## HfZrO4 (Pc), C on O's site, on the O site with 2 Hf + 2 Zr neighbours at a mean 2.19 Å, net spin 0 μB at charge +2 and 1 μB at charge +1, in a metastable form at charge +1
DD-r²SCAN results
remark: it has rearranged away from the named sites; one charge is never the lowest (negative U); the host also self-traps holes; such values missed their lab check
vertical emission energy if radiative (hole capture at charge +1): 3.62 eV
vertical photoionization energy (hole release from charge +2): 5.81 eV

## monoclinic HfO$_2$ (P2$_1$/c, no. 14), copper in an interstitial position next to a scandium-on-hafnium substitution ($\mathrm{Cu_{i}}$–$\mathrm{Sc_{Hf}}$), net spin 0 μB at charge +2 and 1 μB at charge +1
DD-r²SCAN results
remark: such values missed their lab check
vertical emission energy if radiative (electron capture at charge +2): 4.23 eV
vertical photoionization energy (electron release from charge +1): 6.45 eV

## β-Si$_3$N$_4$, oxygen in an interstitial position next to a phosphorus-on-silicon substitution ($\mathrm{O_{i}}$–$\mathrm{P_{Si}}$), net spin 1 μB at charge -2 and 0 μB at charge -3, in a metastable form at charge -2
r2SCAN results
remark: it has rearranged away from the named sites; one charge is never the lowest (negative U); such energies were too low in their lab check
vertical emission energy if radiative (electron capture at charge -2): 1.07 eV
vertical photoionization energy (electron release from charge -3): 3.39 eV
vertical emission energy if radiative (hole capture at charge -3): 1.59 eV
vertical photoionization energy (hole release from charge -2): 3.92 eV

## monoclinic ZrO2 (P21/c), interstitial Zr, net spin 0 μB at charge +2 and 1 μB at charge +1
DD-r²SCAN results
remark: a lower electronic state was found; such values missed their lab check
vertical emission energy if radiative (electron capture at charge +2): 0.87 eV
vertical photoionization energy (electron release from charge +1): 2.39 eV

## diamond cubic Si, fluorine in an interstitial position next to substitutional platinum ($\mathrm{F_{i}}$–$\mathrm{Pt_{Si}}$), net spin 0 μB at charge +1 and 1 μB at charge 0, in a metastable form at charge 0
HSE06 results
remark: it has rearranged away from the named sites; such energies were too low in their lab check
vertical emission energy if radiative (electron capture at charge +1): 0.20 eV
vertical photoionization energy (electron release from charge 0): 0.36 eV
vertical emission energy if radiative (hole capture at charge 0): 0.78 eV
vertical photoionization energy (hole release from charge +1): 0.94 eV

## hexagonal La2O3 (P-3m1), C on La's site, net spin 1 μB at charge +2 and 0 μB at charge +1
HSE06 results
remark: the same atoms are lower as another defect; such energies were too low in their lab check
vertical emission energy if radiative (electron capture at charge +2): 3.07 eV

## wurtzite ZnO (P63mc), In on Zn's site next to a vacancy of Zn, net spin 1 μB at charge 0 and 0 μB at charge -1
r2SCAN results
remark: such energies were too low in their lab check
vertical emission energy if radiative (electron capture at charge 0): 0.70 eV
vertical photoionization energy (electron release from charge -1): 1.25 eV
vertical photoionization energy (hole release from charge 0): 0.56 eV

## 4H-SiC, silicon on the carbon site next to an aluminum-on-silicon substitution ($\mathrm{Si_{C}}$–$\mathrm{Al_{Si}}$), on the quasi-cubic site of C and the quasi-cubic site of Si, net spin 0 μB at charge +1 and 1 μB at charge 0
DD-r²SCAN results
remark: such values missed their lab check
vertical emission energy if radiative (electron capture at charge +1): 2.22 eV
vertical photoionization energy (electron release from charge 0): 3.16 eV
vertical emission energy if radiative (hole capture at charge 0): 0.34 eV
vertical photoionization energy (hole release from charge +1): 1.28 eV